Simulation summary

solid Mn(C14H23)2 (C14H23 has SMILES CC(C)c1cc(C(C)C)c(C(C)C)[cH-]1), P1̄ phase, molecular solid, 1 formula unit in each primitive cell by rev-vdW-DF2 (remark: this method missed its lab check on differences between like compounds) -> change in zero-point vibrational energy (ZPVE) upon sublimation -3.1 kJ mol⁻¹
sublimation 1/2 Ga2(C4H7O3)2(Me)4(s) → GaC6H13O3(g) (C4H7O3 has SMILES COC(=O)C(C)[O-]), molecular crystal, P21, Z = 2 (primitive cell) by rev-vdW-DF2 (remark: this method missed its lab check on differences between like compounds) -> change in zero-point vibrational energy (ZPVE) upon sublimation -4.8 kJ mol⁻¹